According to PBEsol on rescaled r2SCAN geometries, I trapped at a vacancy of Cu in CuAl2 in I4/mcm (remark: not checked against measurements; the small cell strains the interstitial, raising its energy) has a base-10 logarithm of the number of vacancies per host atom needed to bind half of the iodine atoms at 100 °C of -31.1, a base-10 logarithm of the number of vacancies per host atom needed to bind half of the iodine atoms at 400 °C of -17.6 and a base-10 logarithm of the number of vacancies per host atom needed to bind half of the iodine atoms at 800 °C of -11.3.
At the PBEsol on rescaled r2SCAN geometries level, I trapped at a vacancy of Al in Al3Sc in Pm-3m (remark: not checked against measurements; the small cell strains the interstitial, raising its energy) shows a base-10 logarithm of the number of vacancies per host atom needed to bind half of the iodine atoms at 100 °C of -57.5, a base-10 logarithm of the number of vacancies per host atom needed to bind half of the iodine atoms at 400 °C of -31.9 and a base-10 logarithm of the number of vacancies per host atom needed to bind half of the iodine atoms at 800 °C of -20.0.